Within evGW@r²SCAN, AlAgMg2Te4 [I-42m, no. 121] is found to have a calculated smallest direct gap of 3.297 eV. CaBaGeS4 [P21/m, no. 11] (-3% [100] uniaxial strain) was studied in N12-SX, where its calculated smallest direct gap equals 3.835 eV. Within HSEsol, COS [R3m] is found to have a calculated smallest direct gap of 6.321 eV. Within DFT-HSE06, Ca4SbSe2Cl [I4/mmm] (on the lattice of Ca4AsSe2Cl) is found to have a calculated smallest direct gap of 1.868 eV, a shear modulus (Hill average) of 31.71 GPa, a Young's modulus (Hill average) of 79.21 GPa, an elastic constant C11 of 134.8 GPa, an elastic constant C12 of 20.98 GPa and an elastic constant C13 of 19.66 GPa. Within DFT-HSE06, H2CdF4 [C2/m, no. 12] (external pressure of 7.5 GPa) is found to have a calculated smallest direct gap of 7.319 eV and a hole mass (harmonic mean over directions) of 2.462 m_e. Within DFT (LDA), Ga3InP2As2 [P3m1, no. 156] is found to have a calculated smallest direct gap of 0.355 eV. Au2GeSe3 [Cmc21] (+1.5% biaxial strain in the (100) plane, other dimensions held) was studied in rev-vdW-DF2, where its calculated smallest direct gap equals 0.996 eV. Lu4Si3GeO14 [R-3m, no. 166] was studied in B1WC, where its calculated smallest direct gap equals 6.566 eV and its median energy of the optical transitions equals 12.49 eV. C20H8N2S4 [P21/c, no. 14] (external pressure of 0.5 GPa) was studied in HSE06+D3, where its calculated smallest direct gap equals 2.642 eV. Within rVV10, CH7F5N6O2S [P-1, no. 2] is found to have a calculated smallest direct gap of 2.630 eV. Within mBEEF, HfBaSb2O8 [C2/m, no. 12] (using the BaHfAs2O8 cell parameters) is found to have a calculated smallest direct gap of 3.185 eV. Ca3STe2 [P-3m1] was studied in DFT (LDA), where its calculated smallest direct gap equals 2.246 eV.